At the r2SCAN-L level, GaMnGe (space group P4/nmm) shows an electronic density of states near the Fermi level (within about 0.2 eV) of 0.449 states/eV per atom, a spin polarisation in the vicinity of the Fermi level of 31.33 % and a largest local magnetic moment (spin contribution) of 2.362 μ_B. When it is measured, the ordered moment is 1.66 μB (Cu2Sb type, for Mn, M(I) site).
According to HSEsol+SOC, W2GaCuO6 (space group R3) has an electronic density of states near the Fermi level (within about 0.2 eV) of 0.349 states/eV per atom.
At the DFT-LDA level, WVTiN3 (space group P-6) shows an electronic density of states near the Fermi level (within about 0.2 eV) of 0.096 states/eV per atom.
According to r2SCAN+SOC, Cu4PtNb (space group F-43m) (biaxially strained by +1.6% in the (110) plane) has an electronic density of states near the Fermi level (within about 0.2 eV) of 0.577 states/eV per atom, an elastic strain energy of 6.936 meV atom⁻¹ and a half-trace of the in-plane stress tensor (compression negative) of 5.244 GPa.
According to r²SCAN, ordered GaP0.25As0.25Sb0.5 (space group R3m) has an electronic density of states near the Fermi level (within about 0.2 eV) of 0.021 states/eV per atom.
According to r²SCAN, YCu2Si2 (space group I4/mmm) has an electronic density of states near the Fermi level (within about 0.2 eV) of 0.220 states/eV per atom, a shear modulus (VRH average) of 79.39 GPa, a Young's modulus (Voigt–Reuss–Hill average) of 196.5 GPa, a second-order elastic constant C11 of 225.2 GPa, a second-order elastic constant C12 of 53.82 GPa and a second-order elastic constant C13 of 87.29 GPa.
At the SOGGA level, AlFe2 (space group I4/mcm) shows an electronic density of states near the Fermi level (within about 0.2 eV) of 0.769 states/eV per atom, a spin polarisation in the vicinity of the Fermi level of -38.78 % and a largest local magnetic moment (spin contribution) of 2.162 μ_B.
According to MS1, sudovikovite (PtSe2) (+0.5% axial strain in the [11-20] direction) has an electronic density of states near the Fermi level (within about 0.2 eV) of 0.134 states/eV per atom.